Q: What does PET-MAD-S 1.6 (machine-learned potential) give for AgCu$_{2}$VSe$_{4}$ (P$\bar{4}$2m)?
A: The elastic stiffness constant C$_{44}$ is 5.94 GPa, the ν$_{VRH}$ is 0.314, the v$_{L}$ (polycrystal) is 3.013 km/s, the aggregate shear-wave velocity V$_{S}$ is 1.569 km/s and the Debye characteristic temperature from elastic data is 180.5 K.

Task: estimate the PET-OMat-S (machine-learned potential) result for ScGa$_{2}$AlN$_{4}$ (P$\bar{4}$2m).
Answer: elastic stiffness constant C$_{44}$ 100.3 GPa, ν$_{VRH}$ 0.294, v$_{L}$ (polycrystal) 7.580 km/s, aggregate shear-wave velocity V$_{S}$ 4.093 km/s and Debye characteristic temperature from elastic data 590.8 K

Q: What does PET-OMat-S (machine-learned potential) give for HgZnSSe (P6$_{3}$mc)?
A: The elastic stiffness constant C$_{44}$ is 19.48 GPa, the ν$_{VRH}$ is 0.318, the v$_{L}$ (polycrystal) is 3.615 km/s, the aggregate shear-wave velocity V$_{S}$ is 1.867 km/s and the Debye characteristic temperature from elastic data is 212.2 K.

Q: What does PET-OMat-S (machine-learned potential) give for CoPt8 (I4/mmm)?
A: The elastic stiffness constant C$_{44}$ is 89.18 GPa, the ν$_{VRH}$ is 0.367, the v$_{L}$ (polycrystal) is 3.990 km/s, the aggregate shear-wave velocity V$_{S}$ is 1.827 km/s and the Debye characteristic temperature from elastic data is 247.4 K.

Task: estimate the PET-MAD-S 1.6 (machine-learned potential) result for InGa$_{5}$ScN$_{7}$ (R3m).
Answer: elastic stiffness constant C$_{44}$ 51.98 GPa, ν$_{VRH}$ 0.303, v$_{L}$ (polycrystal) 6.824 km/s, aggregate shear-wave velocity V$_{S}$ 3.629 km/s and Debye characteristic temperature from elastic data 521.9 K

Task: estimate the MACE-MPA-0 (machine-learned potential) result for Ni$_{9}$CdIn$_{2}$ (P$\bar{3}$m1).
Answer: elastic stiffness constant C$_{44}$ 59.14 GPa, ν$_{VRH}$ 0.304, v$_{L}$ (polycrystal) 5.117 km/s, aggregate shear-wave velocity V$_{S}$ 2.717 km/s and Debye characteristic temperature from elastic data 383.9 K

Task: estimate the PET-OMAD-S (machine-learned potential) result for As₂Cd₂KNa (P4mm).
Answer: elastic stiffness constant C$_{44}$ 11.69 GPa, ν$_{VRH}$ 0.277, v$_{L}$ (polycrystal) 3.138 km/s, aggregate shear-wave velocity V$_{S}$ 1.744 km/s and Debye characteristic temperature from elastic data 196.9 K

Task: estimate the PET-OMAD-S (machine-learned potential) result for bismuth oxyselenide (I4/mmm).
Answer: elastic stiffness constant C$_{44}$ 11.13 GPa, ν$_{VRH}$ 0.339, v$_{L}$ (polycrystal) 3.589 km/s, aggregate shear-wave velocity V$_{S}$ 1.772 km/s and Debye characteristic temperature from elastic data 225.2 K
In experiments on it, the Poisson's ratio is 0.36, the longitudinal speed of sound is 3541 m/s, or 3.541 km/s and the transverse speed of sound is 1637 m/s.